Simulation summary

Crystal; System; Theory; Remark; Result
a-SiO₂/a-InGaZnO₄ interface with a nearby oxygen vacancy; 5.6 Å from interface 2 in a-SiO₂, coordinated by 2 Si; TASK; "one site in one model; one charge is only metastable; the same calculation in HSE06 missed its lab check"; thermodynamic charge-state transition energy (+1/0) measured from the valence band top of amorphous InGaZnO₄ -0.02 eV
an O vacancy with added S near the interface of amorphous Al2O3 on amorphous InGaZnO4; 0.4 Å into the amorphous Al2O3 from interface 2; HSE06; "one site in one model; one charge is only metastable; a nearby site is lower; a lower state of another sort isn't counted; includes a wider rearrangement of the stack; this method missed its lab check"; thermodynamic charge-state transition energy (+2/+1) measured from the valence band top of amorphous InGaZnO₄ 3.96 eV
oxygen vacancy with 2 adjacent Hf replaced by 2 Y near the interface between amorphous HfO₂ and amorphous InGaZnO₄; distance from interface 1 into the amorphous HfO₂: 0.0 Å; HSE06; "one site in one model; a metastable level; includes a wider rearrangement of the stack; this method missed its lab check"; thermodynamic charge-state transition energy (-1/-2) measured from the valence band top of amorphous InGaZnO₄ 2.54 eV